According to revTPSS, In13SnP8As4Sb2 (C2) has a theoretical energy separation between the highest filled and lowest empty states of 0.000 eV.
According to r2SCAN, the neutral In vacancy (site 3 of 3) in As4Ga3In3Sb2 (Pm, No. 6) (24-atom supercell) has a theoretical energy separation between the highest filled and lowest empty states of 0.000 eV.
According to GW (G0W0@r2SCAN), Cr on the Ge site in monoclinic indium germanate (1 of 8 replaced) has a theoretical energy separation between the highest filled and lowest empty states of 2.097 eV.
At the HSE06 level, Ir on the Te site in alpha-tellurium dioxide (P41212, No. 92) (doped with 6.25% iridium) shows a theoretical energy separation between the highest filled and lowest empty states of 1.467 eV, a total magnetic moment per cell of 1 μ_B and a maximum local spin moment of 0.570 μ_B.
According to WC, neutral As on the Ga site (site 5 of 6) in AsGa6P2Sb3 (P1, No. 1) (24-atom supercell) has a theoretical energy separation between the highest filled and lowest empty states of 0.000 eV.
According to PBEsol, Pb3Se3SnTe (Amm2, No. 38) has a theoretical energy separation between the highest filled and lowest empty states of 0.000 eV.
At the r2SCANh level, the neutral F self-interstitial in Ag3F12Sb (P-1, No. 2) (32-atom supercell) (remark: doubtful) shows a theoretical energy separation between the highest filled and lowest empty states of 0.000 eV.
At the HSE06 level, Ir on the Ga site in InGaZnO4 (IGZO) (R3m, No. 160) (1 of 4 replaced) shows a theoretical energy separation between the highest filled and lowest empty states of 1.520 eV and a total magnetic moment per cell of 2 μ_B.
According to MS0, the neutral Sc vacancy (14-fold site) in Ir5Sc4Y (P4/mmm, No. 123) (40-atom supercell) has a theoretical energy separation between the highest filled and lowest empty states of 0.000 eV.
At the PBEsol level, Cr on the Co site (site 2 of 2) in Co2B2O5 (cobalt pyroborate) (P-1, No. 2) (1 of 8 replaced) shows a theoretical energy separation between the highest filled and lowest empty states of 0.000 eV.
At the LAK level, Hg2SeTe2Zn (P3m1, No. 156) shows a theoretical energy separation between the highest filled and lowest empty states of 0.000 eV.
At the HSE06 level, the neutral Sb vacancy (site 3 of 10) in ordered In0.1Al0.9Sb (P1, No. 1) (40-atom supercell) shows a theoretical energy separation between the highest filled and lowest empty states of 0.000 eV.